DFT results

r²SCAN+rVV10 run on hydroxylated α-Al2O3(0001), with 15.3 bridging OH per nm², C atom (in C5HF6O2, which has no bond to the surface; bonded to H and 2 C) of reacted hexafluoroacetylacetone (enol) (split into C5HF6O2 (with no bond to the surface) and H (on O)), coverage 0.73 per nm² (remark: other products may be lower) finished: bonded C–H distance = 1.08 Å, shortest C–C bond length = 1.39 Å, max. C-C bond distance = 1.41 Å, height z (z = 0 at the top heavy atom of the adsorbate-free surface) = 3.7 Å
DD-PBE0 on r²SCAN+rVV10 geometries run on Ruddlesden-Popper Sr3Ti2O7 with 2 Zr for Ti in 2 formula units, lowest arrangement found, stress-free, space group P21/m (remark: not checked against measurements; its symmetry isn't settled) finished: theoretical band gap = 4.6 eV
r2SCAN meta-GGA run on H_O (one H on an O site) in amorphous In-Ga-Zn oxide with In:Ga:Zn = 1:1:4, charge -1, with H bonded to Zn at 1.65 Å, Zn at 1.89 Å, and 2.49 Å from the nearest O (remark: a learned potential made the glass; this method's wavenumbers just missed their lab check) finished: maximum harmonic vibrational wavenumber of H = 1459 cm⁻¹, Bader charge of H = -0.45 e
RPBE on r²SCAN geometries run on TiSi2 (titanium disilicide) [No. 70], W atom occupying a Ti lattice site, rich limits set by the pure elements or spontaneous vacancies, ignoring other compounds (remark: not checked against measurements) finished: solution energy of W under Ti-rich conditions, relative to bulk W = 0.53 eV, solution energy of W under Si-rich conditions, relative to bulk W = -1.02 eV
harmonic transition-state theory on r²SCAN+rVV10//rev-vdW-DF2 run on loss of one H atom from adsorbed RuH(PF2)2(PF3) to the Ru(0001) surface, leaving Ru(PF2)2(PF3)* and H* (remark: the same calculation in rev-vdW-DF2 missed its lab check on barriers) finished: log10 of the forward rate constant in s⁻¹ at 200 °C = 10.8, log10 of the forward rate constant in s⁻¹ at 300 °C = 11.2, log10 of the forward rate constant in s⁻¹ at 400 °C = 11.5
ωB97M-V//ωB97X-D3(BJ) run on gas-phase electron–SiHI2 collision process yielding the SiI2⁺ fragment ion, a neutral H atom and 2 free electrons (remark: not checked against measurements) finished: minimum energy thermochemically required for the reaction at 0 K = 10.76 eV
HSE06 hybrid DFT run on N on S's site in free-standing monolayer 1T-HfS2 (remark: depends on the cell's size; such values missed their lab check) finished: transition level ε(0/+) measured from the VBM = 0.11 eV, transition level ε(0/+) measured down from the CBM = 2.07 eV, vacuum-aligned ε(+1/0) = -6.95 eV
HSE06 hybrid DFT run on cubic diamond (carbon), substitutional Ba impurity, neutral (remark: from a small supercell, whose images affect the defect strongly) finished: nearest-neighbor Ba–C distance = 1.90 Å, Ba–C stretching force constant for the nearest C atom = 22.7 eV/Å², Ba–C distance (2nd to 4th nearest C atoms) = 2.05 Å, radial force constant kr between Ba and each of the 2nd to 4th closest neighbouring C atoms = 18.8 eV/Å²
DD-PBE0 on HSE06 geometries run on InGaZnO4 (indium gallium zinc oxide) [No. 10], vanadium atom occupying a Ga lattice site, Ga and Zn ordered in rows, charge +1, spin 1/2, about Cs symmetry, nucleus: V with 5 O at 1.71 to 2.12 Å, part of the defect and with the most spin finished: local spin population from Voronoi analysis = 0.968 electrons
r2SCAN meta-GGA run on NbB2 (niobium diboride) [No. 191], interstitial Co (Co_i) diffusion (remark: not checked against measurements; the ideal crystal is unstable in this method) finished: migration energy in the (001) plane = 2.22 eV, activation energy for migration in three dimensions = 2.60 eV, solution energy at the highest saddle point, relative to bulk Co = 6.81 eV, relative energy of the true interstitial configuration, referenced to the most stable configuration with the atom on a host site = 2.14 eV, activation energy for migration as a true interstitial, with no stop on a host atom's site = 0.08 eV
transition-state theory on rev-vdW-DF2//r²SCAN+rVV10 run on bare (110) face of tungsten, Mo(CO)6 adsorbed on a full inhibitor layer of butylphosphonic acid (bound by BuPO3H2 → PC4H10O3* + ½ H2; 5.4 per nm²), less one molecule per cell,, 1.48 nm² cell, gas at 10 Pa (remark: not checked against measurements; the reference layer relaxed to a lower form; with estimated vibrations) finished: log10(equilibrium coverage) of the molecularly adsorbed species at 250 °C, as a fraction of sites and with reactions neglected = -9.1
r²SCAN on r²SCAN+rVV10 geometries run on free-standing slab model of the anatase (I41/amd) TiO2 (001) surface containing 6 cation layers, 2×2 cell, with 3 HF taken up on each face per 57 Å² cell (remark: not checked against measurements; sensitive to the arrangement of H) finished: abs. face-to-face vacuum-level offset = 0.01 eV